Calculated properties

With hybrid DFT (HSE06), we obtain for Bi substituting for Ca in KCaCl3 in Cmcm (1 in 6) (remark: doubtful: it includes the strain energy of another functional's geometry) a substitution energy of 6.15 eV. Calculations on the Bi_{Te} defect (3-fold site) in AgBaTe3Y in #63 (1 out of 18) with rev-vdW-DF2 (remark: doubtful: it includes the strain energy of another functional's geometry) yield a substitution energy of 2.05 eV. With AM05, we obtain for the Ge_{C} defect (site 1 of 5) in SiC (silicon carbide) in #156 (1 out of 35) (remark: doubtful: it includes the strain energy of another functional's geometry) a substitution energy of 4.03 eV. Calculations on the Zn_{Pt} defect in La2Pt2Sc in #127 (1 out of 12) with DFT (r2SCAN) yield a substitution energy of 2.11 eV. Calculations on the Ni_{Co} defect in AuCoSn2 in #164 (1 out of 9) with r2SCAN+rVV10 (remark: doubtful: it includes the strain energy of another functional's geometry) yield a substitution energy of -0.66 eV. Calculations on the Mn_{Nb} defect in Nb2C (niobium subcarbide) in #164 (1 out of 18) with r2SCAN+rVV10 yield a substitution energy of 1.24 eV. Calculations on the I_{Te} defect (next to 3 Sn) in HfSe2SnTe2 in #156 (1 out of 8) with r2SCAN+D3(BJ) yield a substitution energy of -0.78 eV. With DFT (r2SCAN), we obtain for the P_{S} defect in BiGaO2S in #99 (1 out of 6) a substitution energy of 2.61 eV. With optB86b-vdW, we obtain for the W_{Mo} defect (site 1 of 3) in ordered MoS0.5Te1.5 in #187 (1 out of 12) (remark: doubtful: it includes the strain energy of another functional's geometry) a substitution energy of 0.24 eV. Calculations on the La_{Y} defect in GeRh3Y2 in #166 (1 out of 8) with PET-OMat-S (machine-learned potential) yield a substitution energy of 0.25 eV. With vdW-DF2, we obtain for the Ge_{Ru} defect in RuO2 (ruthenium oxide) in #136 (1 out of 8) (remark: doubtful: it includes the strain energy of another functional's geometry) a substitution energy of -0.34 eV. With hybrid DFT (HSE06), we obtain for the Al_{Cu} defect in Cu3Pt in #221 (1 out of 24) a substitution energy of -2.20 eV. Calculations on the Re_{Mn} defect in GaGeMn in #129 (1 out of 8) with DFT-LDA (remark: doubtful: it includes the strain energy of another functional's geometry) yield a substitution energy of -0.43 eV. With hybrid DFT (HSE06), we obtain for the Hf_{In} defect in AlInTe4Zn in #82 (1 out of 5) a substitution energy of 0.61 eV. Calculations on the B_{Si} defect in ZrSiO4 (zirconium orthosilicate) in #141 (1 out of 8) with hybrid DFT (HSE06) yield a substitution energy of 4.52 eV. Calculations on the Hg_{Zn} defect in AuInScZn in #216 (1 out of 8) with hybrid DFT (HSE06) (remark: doubtful: it includes the strain energy of another functional's geometry) yield a substitution energy of 0.11 eV. Calculations on the Sn_{P} defect in IrPTe in #61 (1 out of 8) with PET-MAD-S 1.6+D3(BJ) (machine-learned potential) yield a substitution energy of 1.28 eV. Calculations on the Mg_{Ga} defect in CoGaMn2 in #216 (1 out of 8) with MACE-MPA-0 (machine-learned potential) yield a substitution energy of 1.35 eV. Calculations on the O_{N} defect (next to 1 Ge and 3 Si) in Ge2N8Si3Sn in #166 (1 out of 16) with DFT (r2SCAN) yield a substitution energy of -1.58 eV. Calculations on the Hf_{V} defect in monoclinic sodium hexafluorovanadate(III) (1 out of 4) with SOGGA (remark: doubtful: it includes the strain energy of another functional's geometry) yield a substitution energy of -3.51 eV. With DFT (PBEsol), we obtain for the Pb_{Bi} defect in BiGaPt5 in #123 (1 out of 4) a substitution energy of -0.03 eV. With r2SCAN+D3(BJ)-ATM, we obtain for a vanadium-on-Ta substitution in TaAs (tantalum arsenide) in #109 (1 out of 18) a substitution energy of 0.40 eV. Calculations on Sr substituting for Ca in CaMgAl4 in F-43m (1 in 8) with OFR2 yield a substitution energy of 0.35 eV. With SevenNet-0 (machine-learned potential), we obtain for Al substituting for Pb (6-fold site) in PbS in P21/m (1 in 16) a substitution energy of -1.15 eV. Calculations on the Nb_{W} defect in CaWO4 (calcium tungsten oxide) in #15 (1 out of 4) with DFT (PBEsol) yield a substitution energy of 0.84 eV. Calculations on the Bi_{Te} defect in MoS7TeW3 in #156 (1 out of 4) with DFT-LDA (remark: doubtful: it includes the strain energy of another functional's geometry) yield a substitution energy of 1.26 eV. Calculations on the Ir_{Pt} defect in LaLiPtSn in #216 (1 out of 8) with r2SCAN+rVV10 yield a substitution energy of 1.29 eV. Calculations on the Si_{Pd} defect in B2 CuPd (1 out of 16) with r2SCAN+D3(BJ) yield a substitution energy of -0.65 eV. Calculations on the Al_{Ni} defect in beta1-trinickel silicide (1 out of 24) with DFT (r2SCAN) yield a substitution energy of -0.31 eV. Calculations on Cu substituting for Co in W2IrCo in P4/mmm (1 in 8) with BEEF-vdW (remark: doubtful: it includes the strain energy of another functional's geometry) yield a substitution energy of 0.78 eV. Calculations on the O_{S} defect in CdCu2GeS2Te2 in #42 (1 out of 8) with N12 (remark: doubtful: it includes the strain energy of another functional's geometry) yield a substitution energy of -0.73 eV. Calculations on the Pb_{Al} defect (site 1 of 6) in Al6Cu3Ru in #156 (1 out of 18) with DFT (r2SCAN) yield a substitution energy of 1.81 eV.